DFT results

Cs3NbO8 (I-42m); WC; electron band mass: 1.78 m_0
LaLuF6 (P2/m), +2.4% uniaxial strain along [010]; LDA; calculated minimum direct band gap: 6.389 eV